Computed values

r2SCAN with HSE06 band edges run on Lu₃Al₅O₁₂ garnet, zirconium dopant on a lutetium site (ZrLu) finished: number of unpaired electrons in the +1 charge state = 0.00, number of unpaired electrons in the 0 charge state = 1, number of unpaired electrons in the -1 charge state = 0.00
r2SCAN run on Ir, vacancy-assisted diffusion of substitutional titanium on iridium sites finished: 3D migration barrier = 2.64 eV, peak energy of the highest guest-atom jump = 1.57 eV, activation energy of diffusion = 4.45 eV, energy of vacancy formation = 1.58 eV, binding energy of the solute-vacancy pair (positive when bound) = -0.22 eV
r2SCAN+rVV10 run on Ba₄Cr₂US₉(101̄0) slab (space group P321, trigonal), S termination above half a plane of S and Ba finished: occupied surface-state level above the bulk VBM = 0.16 eV, directionally averaged tensile surface stress = 0.1 N/m
HSE06 run on Ag₂GeS₃ (space group Cmc2₁, orthorhombic), antisite sulfur on the germanium sublattice (SGe) (remark: further charges may be stable) finished: (0/-1) acceptor level above the valence band = 0.89 eV, (0/-1) acceptor level below the conduction band = 0.74 eV, (-1/-2) double acceptor level above the valence band = 1.55 eV, (-1/-2) double acceptor level below the conduction band = 0.08 eV
r2SCAN+rVV10 run on Ag₂TcCl₆ (space group R3̄, rhombohedral) finished: distance to the convex hull = 0.0 meV atom⁻¹, cohesive energy per atom = 3.22 eV per atom, density ρ = 4.33 g/cm^3
HSE06 run on La₄N₂Se₃(110) slab (space group C2/c, monoclinic), Se termination above La, from the bulk band edges finished: ionization energy = 5.35 eV
r2SCAN+rVV10 with HSE06 band edges run on GeSb₂Te₄ (space group R3m, rhombohedral), antisite tellurium on the antimony sublattice (TeSb), crystallographic site 3a located at 0, 0, 0.24 (remark: further charges may be stable) finished: (+1/-1) transition level above the valence band = 0.09 eV, (+1/-1) transition level below the conduction band = 0.31 eV
r2SCAN+rVV10 run on CH₅B₉Br₅Cs (space group P4/nmm, tetragonal) finished: exfoliation energy per unit area = 13.0 meV/Å², exfoliation energy E_exf = 22 meV atom⁻¹, ionisation energy of the monolayer = 6.34 eV, monolayer electron affinity = 2.39 eV
r2SCAN with HSE06 band edges run on anatase TiO₂, ruthenium interstitial (Ruᵢ) (remark: further charges may be stable) finished: (+4/+3) transition level above the valence band = 1.64 eV, (+4/+3) transition level below the conduction band = 2.00 eV
r2SCAN with HSE06 band edges run on Cu₃GaAl₂Se₆ (space group C2, monoclinic), copper vacancy (VCu), 2b (0 0.25 0.5), allowed μ_i giving the lowest defect E_form finished: E_form at the VBM (q = 0) = 0.48 eV, E_form at the VBM (q = -1) = 0.56 eV
r2SCAN run on Ba₂TiNbO₆(110) slab (space group Fm3̄m, cubic), half a plane of O termination above Ba₂TiNbO₂ finished: directionally averaged tensile surface stress = -0.5 N/m
HSE06 run on MgHgS₂(101̄0) slab (space group P3m1, trigonal), HgS termination above MgS, from the bulk band edges finished: ionization energy = 6.60 eV